Simulation summary

Within r²SCAN, the V_Al^× defect (next to 6 Al, 3 Mo, 1 Ta and 2 Ti) in Al8 Mo2 Ta1 Ti1 (Imm2, #44) (36-site supercell, all Δμ = 0 relative to the elemental phases) is found to have a ΔEf of 1.90 eV.